DFT results

[r2SCAN on HSE06 geometries] m-ZrO2, Mg_Zr, charge -1, spin 1/2, about C1 symmetry, nucleus: O with 2 Zr at 1.99 to 2.02 Å and 1 Mg at 2.14 Å, 2.76 Å from the atom with the most spin (remark: this charge is never the stable one; in a test radical the isotropic part was over 25% off the all-electron value): isotropic part of the ¹⁷O hyperfine tensor = -6.00 MHz, electron–nuclear dipolar coupling constant T for ¹⁷O (A∥ = A_iso + 2T) = -6.51 MHz
[CCSD(T)//ωB97X-D3(BJ)] gas-phase DEA reaction GeH2I2 + e⁻ → GeH2I⁻ + I (remark: not checked against measurements): thermodynamic threshold energy at 0 K = 0.14 eV
[r2SCAN meta-GGA] NbAs (I41md), free-standing 2.36 nm thick (001) film, 16 atomic layers, unlike faces with the top one Nb-terminated, 300 K, current along the less conductive in-plane <100> axis (remark: not checked against measurements; magnetic here, unlike the bulk, perhaps spuriously): ballistic conductance per width G/W at -0.2 eV relative to the Fermi level = 8.65 G₀/nm, ballistic conductance per width G/W at -0.1 eV relative to the Fermi level = 7.07 G₀/nm, ballistic conductance per width G/W at +0.1 eV relative to the Fermi level = 5.23 G₀/nm, ballistic conductance per width G/W at +0.2 eV relative to the Fermi level = 5.01 G₀/nm
[r2SCAN+rVV10] amorphous SiO2 with 4.1 OH per nm², band of the Si-O stretch of OH bonded to Si (the 2nd highest in wavenumber of 3 such; one mode per cell) at the reacting site after the step O-SiHCl2* + H2O → O-SiHCl(OH)* + HCl (earlier: SiHCl3 binds at O-H and loses Cl as HCl), 1.5 nm² cell (remark: such values missed their lab check in r2SCAN+rVV10; one small patch, and a learned potential made the glass; the product may have lower forms): ω_harm = 985 cm-1
[harmonic transition-state theory on r2SCAN+rVV10//rev-vdW-DF2] the reaction AlI* + H* → Al* + HI* on Al/Ni-terminated NiAl(110) (remark: the same calculation in rev-vdW-DF2 missed its lab check on barriers; only an estimate, as no saddle converged): log10 of the forward reaction rate per site in s⁻¹ at unit coverages and 200 °C = -13.5, log10 of the forward reaction rate per site in s⁻¹ at unit coverages and 300 °C = -8.7, log10 of the forward reaction rate per site in s⁻¹ at unit coverages and 400 °C = -5.3, log10 of the reverse rate constant in s⁻¹ at 300 °C, per site at unit coverages = 10.9
[r2SCAN+rVV10] otherwise H-passivated Si(001)-(2×1) surface, band of the antisymmetric Si-H stretch of SiH2 bonded to two Si (one mode per cell) at the reacting site after the step Si2H6(g) → Si2H5* + H* (at the two atoms of one dimer (bare Si and bare Si)), supercell cross-section 2.4 nm² (remark: the product may have lower forms): avg. bond length (stretching bonds) = 1.489 Å, k∥ (Cartesian, interatomic, along the bond) = 16.3 eV/Å²
[HSE06 on r2SCAN geometries] amorphous Ga-Zn mixed oxide with a molar Ga-to-Zn ratio of 2:1, O vacancy holding one H (charge 0; as H on metal; the missing O was bonded to 3 Ga; nearest metals Ga at 1.5 Å, Ga at 2.0 Å, Ga at 2.7 Å, Zn at 2.8 Å and Zn at 3.4 Å) (remark: not checked against measurements; a learned potential made the glass; this form is never the stable one in HSE06): rms width of the whole ESR spectrum from In, Ga and H hyperfine coupling = 46.2 mT, root-mean-square width of the entire electron spin resonance spectrum arising from indium, gallium and hydrogen hyperfine interactions (neglecting the nucleus that broadens it most) = 3.8 mT, fractional spin participation ratio in a supercell of approximately 170 atoms = 0.037
[r2SCAN meta-GGA] underdense amorphous InGaZnO4 of density 4.75 g/cm³, Zn atom (neighbours O at 1.83, 1.88 and 1.88 Å; nearest metal Zn at 2.95 Å; 2.43 Å from the defect) at an O vacancy (charge +2; the missing O was bonded to 2 In and 1 Zn; nearest metals Zn at 2.4 Å, Zn at 2.8 Å, In at 2.9 Å, Ga at 3.9 Å and Zn at 4.0 Å) (remark: such values missed their lab check; a learned potential made the glass; includes a lasting rearrangement of the glass): C_Q(⁶⁷Zn) = 54.5 MHz, ηQ = 0.33
[r2SCAN+rVV10 on rescaled r2SCAN geometries] Ir (Fm-3m), vacancy-trapped oxygen, equilibrium vacancies, 1 bar O2, compound formation excluded (remark: not checked against measurements): common logarithm of the equilibrium O-to-host atom ratio in solid solution at 100 °C = -29.8, common logarithm of the equilibrium O-to-host atom ratio in solid solution at 400 °C = -18.3, common logarithm of the equilibrium O-to-host atom ratio in solid solution at 800 °C = -12.9
[LC-ωPBE-D3(BJ)/SMD//B3LYP-D4] aqueous-phase rupture of the Zr–N linkage in ZrF3-NHZr(OH)3, a molecular model of surface-oxidised zirconium nitride, by H2O2 whose O–O bond stays unbroken, explicit solvation by 3 further H2O, 1 mol dm⁻³ etchant, mechanism in which the metal first coordinates the new ligand (remark: this method missed its lab check; the metal has fewer neighbors than in many solids, so may react far more easily than its film; the metal may hold too few waters; ωB97M-V's barriers on metals are below measured ones; forms with a further bridge, which can be much lower, were left out): Gibbs free energy barrier at 25 °C (largest rise from the reactants or any preceding minimum) = 53.9 kJ/mol, log10 k (Eyring, per bond, k in s⁻¹, 25 °C, 1 M etchant) = 3.4
[r2SCAN meta-GGA] 4H-SiC (P6_3mc), In_Si, ground-state configuration in each charge state (remark: not checked against measurements): acceptor level (0/−1) above Ev = 0.30 eV, pressure coefficient of ε(0/-1) − EV = 2 meV/GPa, shift per unit pressure of the (0/-1) trap depth measured from the conduction band edge, EC − ET = 0 meV/GPa
[RPBE//rev-vdW-DF2] the reaction Ta(N(CH3)2)5* → Ta(CH3NCH2)(N(CH3)2)4* + H* on N-terminated ε-TaN(10-11) (remark: the reactant is unbound in this method, so this means little): transition-state energy relative to the adsorbed reactant = 0.48 eV
[transition-state theory on HSE06-D3(BJ)//r2SCAN+rVV10] a-Si3N4 with an areal density of 4.3 per nm² for NH2 and 4.3 per nm² for NH, reaction N-H* + MoCl5 → N-MoCl4* + HCl at a full inhibitor layer of butylamine (bound by BuNH2 → C4H11N*; 1.7 per nm²), less one molecule per cell,, 1.16 nm² supercell, gas pressure 10 Pa (remark: not checked against measurements; an unconfirmed saddle; its edge-sharing tetrahedra may be unusually reactive; its electronic state is in doubt; one patch of a glass that a learned potential made; the slab has a lower form; with estimated vibrations): log10(k_rev/s⁻¹) at 400 °C = 10.5
[B2GP-PLYP-D3(BJ)//ωB97X-D3(BJ)] gas-phase dissociative ionization e⁻ + GeMeBr3 → GeMeBr2 + Br⁺ + 2 e⁻ (remark: not checked against measurements): thermodynamic threshold energy at 0 K = 15.03 eV
[optB88-vdW//rev-vdW-DF2] Si(CH3)3(N(C(CH3)(NCH3))(CH3))* on Co(0001) (remark: the same calculation in rev-vdW-DF2 missed its lab check): adsorption energy E_ads (negative = bound) = -1.43 eV, E_form using CH4, NH3, SiH4 and H2 gases as references = 3.39 eV
[CCSD(T)//ωB97X-D3(BJ)] the gas-phase ion-pair formation e⁻ + GeH2(NH2) → GeH(NH2)⁺ + H⁻ + e⁻ (remark: not checked against measurements): thermodynamic threshold energy at 0 K = 9.72 eV
[HSE06 hybrid DFT] substitutional N on the O site in amorphous In-Ga-O (In:Ga = 1:1) (remark: a learned potential made the glass; not checked against measurements, and a related check on crystals missed): RMS deviation of the O vacancy filling reaction energy from its site average (source ½N2, q = 0 unfilled and -1 filled, electron chemical potential at the CBM) = 0.55 eV, RMS deviation of the O vacancy filling reaction energy from its site average (source ½N2, q = +2 unfilled and -1 filled, electron chemical potential at the CBM) = 0.98 eV
[r2SCAN-D4//ωB97X-D3(BJ)] dissociative electron ionisation of an isolated AlFBr molecule giving neutral AlF, Br⁺ and 2 outgoing electrons (remark: not checked against measurements): thermodynamic threshold energy at 0 K = 14.40 eV
[transition-state theory on ωB97M-V//r2SCAN+rVV10] OH-terminated amorphous HfO2 (6.7 OH nm⁻²), H2 adsorbed on a full inhibitor layer of trimethoxy(propyl)silane (bound by Si(nPr)(OMe)3 + H* → SiC5H13O2* + CH4O; 2.5 per nm²), simulation cell cross-section 1.19 nm² (remark: r2SCAN+rVV10 missed its lab check on layers' densities and losses; one patch of a glass that a learned potential made; the reference surface relaxed to a lower form): 150 °C rate constant for desorption as the intact molecule, as log10(k/s⁻¹) = 11.9, 250 °C rate constant for desorption as the intact molecule, as log10(k/s⁻¹) = 11.9, 350 °C rate constant for desorption as the intact molecule, as log10(k/s⁻¹) = 11.8, 450 °C rate constant for desorption as the intact molecule, as log10(k/s⁻¹) = 11.7
[RPBE//rev-vdW-DF2] formation of SiCl3* and iPr-amd* from SiCl3N(C(CH3)(NCH(CH3)2))(CH(CH3)2)* on the NiSi(111) surface terminated by Ni and Si atoms, iPr-amd: N,N'-diisopropylacetamidinate (remark: a lower, chelated state may have been missed; only an estimate, as no saddle converged; the reactant is unbound in this method, so this means little): transition-state energy relative to the adsorbed reactant = 1.50 eV
[PBE0-D3(BJ)//ωB97X-D3(BJ)] the gas-phase dissociative ionization e⁻ + V(O)H2 → VH2 + O⁺ + 2 e⁻ (remark: not checked against measurements): thermodynamic threshold energy at 0 K = 19.85 eV
[PBE0-D3(BJ)//ωB97X-D3(BJ)] the gas-phase ion-pair formation e⁻ + AlH3(NH3) → AlH2(NH3)⁺ + H⁻ + e⁻ (remark: not checked against measurements): thermodynamic threshold energy at 0 K = 8.57 eV
[r2SCAN meta-GGA] a-In–Ga–Zn–O with cation ratio In:Ga:Zn = 2:1:2, Zn atom (bonded to 4 O; 3.93 Å from the defect) at interstitial H (charge +1; as a hydroxyl; nearest metals In at 2.5 Å, Zn at 2.7 Å, In at 2.8 Å, Ga at 2.9 Å and In at 3.1 Å) (remark: not checked against measurements; a learned potential made the glass; without the cell's charged background, about 0.2 eV higher per unit of positive charge; with the core hole its sign may differ): initial-state chemical shift of the Zn 1s binding energy from its mean in the defect-free film = -0.09 eV, initial-state Zn 1s core-level binding energy shift relative to the same atom in the defect-free structure = 0.07 eV
[r2SCAN+rVV10] polar Pca2₁ phase of ZrO2 with 12.5 cat.% Te, relaxed lattice parameters and positions (zero stress), one Zr28Te4O64 SQS, no configurational averaging: mean Z* of Te = 5.53 e, mean Z* of Zr = 5.43 e, mean Z* of O = -2.72 e
[HSE06 hybrid DFT] Al adatom on freestanding monolayer 1T-SnSe2 (remark: the defect holds the carrier little better than the perfect sheet does; the same atoms are lower as another defect; such values missed their lab check): double donor level (+2/+1) above Ev = -0.35 eV, double donor level (+2/+1) below Ec = 1.87 eV, ε(+2/+1) vs. vacuum = -6.93 eV
[HSE06 hybrid DFT] Ti_Mo with an adjacent Te vacancy in freestanding single-layer 2H-MoTe2 (remark: not checked against measurements): E_bind (positive means attraction) for neutral defects = 0.38 eV
[rev-vdW-DF2//r2SCAN+rVV10] HfF4(100) surface, reaction Hf* + 4 F* + 3 SiCl4(g) → Hf vacancy + HfFCl3(g) + 3 SiFCl3(g) at a top Hf atom (originally bonded to 6 F), 1.52 nm^2 surface supercell (remark: r2SCAN+rVV10 missed its lab check on which materials etch): energy of the overall reaction per atom removed = 1.88 eV
[transition-state theory on r2SCAN-D4//PBE0-D3(BJ)] the gas-phase reaction Ru(EtCp)2 + NH3 → Ru(EtCp)(NH2) + EtCpH (remark: not checked against measurements; the saddle lies below the separated products; the barrier from the reactants' complex may be much higher): log10 of the effective first-order rate constant in s⁻¹ for 100 Pa of coreactant at 200 °C = -21.1, log10 of the effective first-order rate constant in s⁻¹ for 100 Pa of coreactant at 300 °C = -15.6, log10 of the effective first-order rate constant in s⁻¹ for 100 Pa of coreactant at 400 °C = -12.4
[harmonic transition-state theory on optB88-vdW//rev-vdW-DF2] step in which adsorbed CH2CHCHCHO and adsorbed O react to give adsorbed CH2CHCHCO and adsorbed OH on Ru(0001) (remark: the same calculation in rev-vdW-DF2 missed its lab check on barriers): log10 of the forward reaction rate per site in s⁻¹ at unit coverages and 200 °C = -1.6, log10 of the forward reaction rate per site in s⁻¹ at unit coverages and 300 °C = 1.0, log10 of the forward reaction rate per site in s⁻¹ at unit coverages and 400 °C = 2.8, log10 of the reverse rate constant in s⁻¹ at 300 °C, per site at unit coverages = 4.2
[optB88-vdW//r2SCAN+rVV10] Mo (110), bare, reaction toluidine → C7H8N* + H* (by N-H scission; toluidine = p-toluidine), simulation cell cross-section 1.12 nm² (remark: not checked against measurements): reaction energy before product desorption, relative to the separated reactants, with the surface annealed = -3.27 eV
[HSE06 hybrid DFT] Al7BN8 (Cm), W_Al, chemically ordered alloy, 4b site, 4 N neighbors, mean bond length 1.90 Å (remark: the carriers may be the host's own; a charge may not be stable): minimum stable charge state = -2 e
[CCSD(T)//ωB97X-D3(BJ)] gaseous Ni(O)H, name: hydridooxonickel (remark: not checked against measurements; a ground state's spin is unsure): first vertical ionization energy = 10.97 eV, adiabatic ionization energy (AIE) including structural rearrangement of the cation = 6.43 eV, EA (vertical) = 2.85 eV, adiabatic electron affinity (AEA) = 2.95 eV